Simulation summary

α-cristobalite SiO2(101) surface with 4.9 single silanol groups per nm², Cl atom (in a molecule with no bond to the surface; bonded to Hf; one of 2 alike) of intact adsorbed HfCp2Cl2, coverage 0.61 per nm² by r²SCAN on r²SCAN+rVV10 geometries -> Cl Bader charge (ground state) -0.65 e, q_Bader(Cl) with the core hole (hole charge included) 0.07 e, Bader electron gain ΔN of the adsorbate in response to core ionization (overestimates the transferred charge) 0.05, initial-state ΔBE(Cl 2p3/2) range across like atoms (max − min) 0.31 eV
baddeleyite-type hafnia, Zr–S defect pair (Zr_Hf–S_O), charge 0, on the O site with 3 Hf at 2.04 to 2.14 Å by r²SCAN -> Bader charge on a single O atom at 2.1 Å from the defect centre -1.35 e, average Bader charge of 2 O atoms 2.2 Å from the defect center -1.33 e, Bader charge on a single O atom at 2.5 Å from the defect centre -1.30 e, Bader charge on a single Hf atom at 2.7 Å from the defect centre 2.54 e, Bader charge on a single Hf atom at 2.8 Å from the defect centre 2.54 e, Bader charge on a single O atom at 3.1 Å from the defect centre -1.29 e